hydroxylated α-Al2O3(1-102) substrate with 4.1 × 10¹⁴ terminal and 4.1 × 10¹⁴ bridging OH groups per cm², surface O atom (bonded to 4 Al; 3.5 Å below the surface's top heavy atom; O-Al 1.83 to 2.13 Å; one of 5 alike) by r2SCAN on r2SCAN+rVV10 geometries => Bader charge on O in the ground state -1.67 e, Bader charge on core-ionised O, counting the hole's positive charge -0.96 e
dried non-crystalline SiO2 with strained, surface-exposed Si and free OH at an areal density of 1.4 nm⁻², O atom (in CHO2; bonded to C; accepting an H bond from O) of reacted HCOOH (split into CHO2 (on Si) and H (on O)), surface coverage 0.69 nm⁻² by r2SCAN on r2SCAN+rVV10 geometries (remark: one small patch, and a learned potential made the glass; the surface is metastable, as it has a lower form; other products may be lower) => Bader charge on O in the ground state -1.18 e, Bader charge on core-ionised O, counting the hole's positive charge -0.65 e, ΔN_Bader of the adsorbate (core-hole state minus ground state, overestimates charge transfer) 0.11
monoclinic HfO2 (space group P21/c), P on Hf's site, charge -1 by r2SCAN meta-GGA => Q_O (Bader, single atom at r = 1.6 Å from the defect centre) -1.46 e, average net Bader charge of 2 oxygen atoms at a distance of 1.7 Å from the defect centre -1.44 e, Q_O (Bader, single atom at r = 2.7 Å from the defect centre) -1.30 e, average net Bader charge of 3 oxygen atoms at a distance of 2.8 Å from the defect centre -1.29 e, Q_Hf (Bader, single atom at r = 3.0 Å from the defect centre) 2.63 e, Q_O (Bader, single atom at r = 3.3 Å from the defect centre) -1.35 e